Te2Se (R3m), electrons as charge carriers by HSE06+SOC -> peak τ-scaled power factor σS²/τ at room temperature under the constraint abs(S) ≥ 100 μV K⁻¹ 1.6 ×10¹⁰ W/(m K² s)
AlIn4AgSe8 (P-42m) by r²SCAN+rVV10 -> rms thermal displacement of Se atoms parallel to c at 298 K 0.118 Å, √⟨u_⊥c²⟩ of Se at 298 K 0.127 Å
RuP3 (P-1), at 300 K by r²SCAN -> frequency at which the normalised accumulated lattice thermal conductivity for 100 nm crystallites reaches 50% 128 cm^-1, frequency at which the normalised accumulated lattice thermal conductivity for 100 nm crystallites reaches 90% 237 cm^-1
C4H6O7Sr (P21) by r²SCAN (remark: signs depend on the cell's orientation) -> NLO coefficient d16 0.44 pm/V, NLO coefficient d22 -0.25 pm/V, NLO coefficient d14 0.16 pm/V, NLO coefficient d23 -0.10 pm/V
cristobalite-like GeSe2 (I-42d), electrons by PBEsol on HSE06 bands+SOC -> a-axis conductivity mass at room temperature 0.76 m₀, inertial (conductivity) effective mass parallel to c at room temperature 0.58 m₀
WFrF6 (C2/c) by r²SCAN+U (remark: without LO-TO splitting) -> top zone-centre optical mode 682 cm^-1
Np3PbK4O12 (Im-3m) by r²SCAN (remark: has imaginary modes) -> phonon ω_min (imaginary modes negative) -42 cm^-1, highest phonon frequency ω_max 787 cm^-1
Ag2SnSiTe4 (Fmm2), at 300 K by r²SCAN+rVV10 -> median group velocity of heat-carrying phonons along the direction of lowest thermal conductivity 0.99 km/s, median lifetime of heat-carrying phonons along the direction of lowest thermal conductivity 8.8 ps
wurtzite GaP (P6_3mc) by r²SCAN -> sum of the 0 K compliance matrix elements S11 and S12 4.76 1/TPa, elastic compliance S13 at 0 K -0.80 1/TPa, elastic compliance S33 at 0 K 5.35 1/TPa
ZrSr4N4 (P-1) by r²SCAN -> root-mean-square displacement of nitrogen atoms along a at 298 K 0.099 Å, b-axis RMS displacement of N at 298 K 0.101 Å, rms thermal displacement of N atoms parallel to c at 298 K 0.100 Å
NaNbO3 (R3c), electrons by HSE06+SOC -> Seebeck coefficient at 600 K and a carrier concentration of 1e+18 cm⁻³ -737 μV K⁻¹, Seebeck coefficient at 600 K and a carrier concentration of 1e+19 cm⁻³ -539 μV K⁻¹, Seebeck coefficient at 600 K and a carrier concentration of 1e+20 cm⁻³ -345 μV K⁻¹, Seebeck coefficient at 600 K and a carrier concentration of 1e+21 cm⁻³ -174 μV K⁻¹
CuAgLa2O2S2 (P-4m2) by r²SCAN (remark: has imaginary modes) -> phonon ω_min (imaginary modes negative) -60 cm^-1, highest phonon frequency ω_max 549 cm^-1, frequency of the highest longitudinal optical (LO) mode at the Γ point 549 cm^-1
4H-SiC (P63mc) by r²SCAN -> frequency of the strongest IR mode 801 cm^-1, intensity of the strongest IR band 1687 km/mol, summed IR intensity ΣI_IR 2592 km/mol, maximum polar LO phonon wavenumber 978 cm^-1; vs experiment: SiC (3C, F-43m): zone-centre LO phonon = 972 cm⁻¹ (bulk value)
ordered HfSe1.5S0.5 (P-3m1), electrons as charge carriers by r²SCAN+SOC (remark: The undoped crystal's own electrons and holes change the coefficient by 10 μV/K or more up to 10¹⁸ per cm³ at 600 K and up to 10¹⁹ at 900 K, and the second set's often at heavier doping and lower temperature too. Those values hang on the gap, and on giving electrons and holes the same relaxation time. r2SCAN usually makes a gap too narrow. HSE06 gives these bands a gap of 1.05 eV) -> Seebeck coefficient at room temperature and a carrier concentration of 1e+18 cm⁻³ -512 μV K⁻¹, Seebeck coefficient at room temperature and a carrier concentration of 1e+19 cm⁻³ -318 μV K⁻¹, Seebeck coefficient at room temperature and a carrier concentration of 1e+20 cm⁻³ -150 μV K⁻¹, Seebeck coefficient at room temperature and a carrier concentration of 1e+21 cm⁻³ -64 μV K⁻¹
MgK2H4 (I4/mmm) by r²SCAN -> single-axis rms displacement u_rms (K, 298 K) 0.129 Å, single-axis rms displacement u_rms (Mg, 298 K) 0.105 Å, single-axis rms displacement u_rms (H, 298 K) 0.172 Å
Ba4As2S (I-42d), at 600 K by r²SCAN+rVV10 -> Λ_median of heat-carrying phonons 7.4 nm, median velocity of the phonons responsible for heat conduction 1.7 km/s, median heat-carrier lifetime 3.9 ps